DFT results

[PBE] ordered HgS0.5Se0.25Te0.25 (P3m1), P3m1-type order, 20% pairs of dissimilar atoms (remark: doubtful: it includes the strain energy of another functional's geometry): energy relative to the P3m1 order with 40% unlike pairs = -0.887 meV/atom
[PBEsol] MgCd2ZnS4 (P3m1), P3m1 order with 10% unlike pairs: energy relative to the P3m1 order with 40% unlike pairs = 0.292 meV/atom
[LDA] ordered SnSSe0.5Te0.5 (P3m1), P3m1-type order, 30% pairs of dissimilar atoms (remark: doubtful: it includes the strain energy of another functional's geometry): energy relative to the P3m1 order with 40% unlike pairs = 1.704 meV/atom
[Stillinger-Weber (force field)] ordered CdS0.5Se0.25Te0.25 (P3m1), P3m1-type order, 20% pairs of dissimilar atoms: energy relative to the P3m1 order with 40% unlike pairs = 0.102 meV/atom